optB88-vdW//rev-vdW-DF2 predicts that the reaction Al(CH3)2(Cp)* → Al(CH3)(Cp)* + CH3* on Al-terminated RuAl(100) (remark: the same calculation in rev-vdW-DF2 missed its lab check) has a reaction barrier measured from the adsorbed reactant of 0.78 eV and an E$_{TS}$ relative to the gas-phase reactant of -0.88 eV.
r²SCAN+rVV10//rev-vdW-DF2 gives the reaction Ru(CH2CHCHCH2)(PhEt)* → Ru(CH2CHCHCH)(PhEt)* + H* on Ru(0001) precovered with 7.5 H per nm² (1.59 nm² cell, PhEt: ethylbenzene) (remark: the same calculation in rev-vdW-DF2 missed its lab check on clean surfaces' barriers; the barrier may be far too high, as the path may not begin at the reactant's lowest pose) a reaction barrier measured from the adsorbed reactant of 0.82 eV, an E$_{TS}$ relative to the gas-phase reactant of -2.80 eV and an E$_{TS}$(covered) − E$_{TS}$(clean), both relative to the gas phase of 0.68 eV.
rev-vdW-DF2 predicts that the reaction MoF2* → MoF* + F* on Mo(110) precovered with 10.7 C per nm² (1.12 nm² cell) (remark: this method missed its lab check on clean surfaces' barriers; the surface itself rearranges; the layer rearranges into a higher form than its reference, and a lower one may exist; the layer has a lower arrangement that the search missed; may include a further rebuilding of the surface; the saddle is mainly another motion than the bond's breaking) has a reaction barrier measured from the adsorbed reactant of 0.59 eV.
optB88-vdW//rev-vdW-DF2 predicts that CH$_{3}$CHNCH$_{3}$* ⟶ CH$_{3}$CNCH$_{3}$* + H* at the Si-terminated (011) facet of IrSi (lattice constants b < a < c) (remark: the same calculation in rev-vdW-DF2 missed its lab check) has a reaction barrier measured from the adsorbed reactant of 0.45 eV and an E$_{TS}$ relative to the gas-phase reactant of -1.25 eV.
r²SCAN+rVV10//rev-vdW-DF2 gives the surface reaction SiCl$_{3}$N(CH$_{3}$)$_{2}$_ads → N(CH$_{3}$)$_{2}$_ads + SiCl$_{3}$_ads on tetragonal MoSi$_{2}$(112), Si termination (remark: the same calculation in rev-vdW-DF2 missed its lab check; a lower path, on which other bonds change too, may exist; only an estimate, as no saddle converged) a reaction barrier measured from the adsorbed reactant of 1.19 eV and an E$_{TS}$ relative to the gas-phase reactant of 0.15 eV.
r²SCAN+rVV10//rev-vdW-DF2 predicts that the loss of the (CH$_{3}$)$_{3}$CN ligand from Ta((CH$_{3}$)$_{3}$CN)* to give Ta* + (CH$_{3}$)$_{3}$CN* on the Si termination of TaSi$_{2}$(10$\bar{1}$2) (remark: the same calculation in rev-vdW-DF2 missed its lab check) has a reaction barrier measured from the adsorbed reactant of 1.26 eV.
optB88-vdW//rev-vdW-DF2 predicts that the decomposition of surface-bound CH$_{3}$CHCH$_{2}$ to surface-bound CH$_{2}$CHCH$_{2}$ and H on Rh(111) with 9.9 coadsorbed CO per nm² (1.01 nm² cell) (remark: the same calculation in rev-vdW-DF2 missed its lab check on clean surfaces' barriers) has a reaction barrier measured from the adsorbed reactant of 0.41 eV, a reverse activation barrier from the separately adsorbed products of 0.58 eV and an E$_{TS}$(covered) − E$_{TS}$(clean), both relative to the gas phase of 0.92 eV.
optB88-vdW//rev-vdW-DF2 predicts that C$_{2}$H$_{5}$_ads → C$_{2}$H$_{4}$_ads + H_ads on silicon-terminated NbSi$_{2}$(10$\bar{1}$2) (remark: the same calculation in rev-vdW-DF2 missed its lab check; the barrier may be too low, as DFT didn't follow the whole path) has a reaction barrier measured from the adsorbed reactant of 1.49 eV.
r²SCAN+rVV10//rev-vdW-DF2 gives the reaction CH3CH(CH3)OH* → CH3CH(CH3)O* + H* on N/Ti-terminated TiN(100) (remark: the same calculation in rev-vdW-DF2 missed its lab check) a reaction barrier measured from the adsorbed reactant of 0.35 eV and an E$_{TS}$ relative to the gas-phase reactant of -0.59 eV.
r²SCAN+rVV10//rev-vdW-DF2 predicts that the H-loss step CH$_{2}$OH* → HCHO* + H* on the ScSi(010) slab (Sc/Si-terminated, bulk cell edges c < a < b) (remark: the same calculation in rev-vdW-DF2 missed its lab check) has a reaction barrier measured from the adsorbed reactant of 0.77 eV.
RPBE//rev-vdW-DF2 gives CH$_{3}$N(CH$_{3}$)CH$_{2}$C(CH$_{3}$)O(a) → CH$_{3}$N(CH$_{3}$)CH$_{2}$C(CH$_{2}$)O(a) + H(a) on the Cu(111) facet (remark: the reactant is unbound in this method, so this means little) a reaction barrier measured from the adsorbed reactant of 1.22 eV.
RPBE//rev-vdW-DF2 gives the reaction CHCHCCHCH* → CHCHC* + C2H2* on Si-terminated PtSi(011) (axes b < a < c) a reaction barrier measured from the adsorbed reactant of 2.75 eV.
r²SCAN+rVV10//rev-vdW-DF2 gives the reaction Co(CH2CHCH2)* → Co(CH2CHCH)* + H* on Co/Si-terminated CoSi(100) precovered with 15.4 Si per nm² (1.17 nm² cell) (remark: the same calculation in rev-vdW-DF2 missed its lab check on clean surfaces' barriers; the surface itself rearranges; the layer rearranges into a higher form than its reference, and a lower one may exist; the barrier may be too low, as DFT didn't follow the whole path; the slab's lower magnetic state isn't used) a reaction barrier measured from the adsorbed reactant of 1.27 eV and a reverse activation barrier from the separately adsorbed products of 1.45 eV.
optB88-vdW//rev-vdW-DF2 gives dissociation of adsorbed CH$_{3}$NH into adsorbed CH$_{3}$N and an adsorbed H atom on Al-terminated γ-TiAl(110) (remark: the same calculation in rev-vdW-DF2 missed its lab check) a reaction barrier measured from the adsorbed reactant of 0.84 eV.
RPBE//rev-vdW-DF2 predicts that CH$_{2}$N(a) → CH$_{2}$(a) + N(a) on the W(110) facet has a reaction barrier measured from the adsorbed reactant of 0.99 eV.
rev-vdW-DF2 gives SiClF* ⟶ SiF* + Cl* at the Ni-terminated (100) facet of δ-phase Ni$_{2}$Si (lattice constants b < a < c) (remark: this method missed its lab check) a reaction barrier measured from the adsorbed reactant of 0.15 eV.